{"compound": "Ti2GaN", "space_group": "P63/mmc, hexagonal", "system": "Pb substitutional on Ti, 1/16 substitution", "method": "PBEsol", "mean density of states in a window of roughly ±0.4 eV centred on EF [states/eV per atom]": 0.445}
{"compound": "Ba5V5O14", "space_group": "P-3m1", "method": "LDA", "mean density of states in a window of roughly ±0.4 eV centred on EF [states/eV per atom]": 0.397, "spin polarization ratio near the Fermi energy [%]": 36.45, "highest spin magnetic moment among all atomic sites [Bohr magnetons]": 1.633}
{"compound": "Ru3Co4Ge2Si2", "space_group": "P3m1, trigonal", "method": "HSE06", "mean density of states in a window of roughly ±0.4 eV centred on EF [states/eV per atom]": 0.268, "spin polarization ratio near the Fermi energy [%]": 3.73, "highest spin magnetic moment among all atomic sites [Bohr magnetons]": 2.196}
{"compound": "SrSiS3", "space_group": "Pm-3m", "method": "HSE06", "mean density of states in a window of roughly ±0.4 eV centred on EF [states/eV per atom]": 0.274}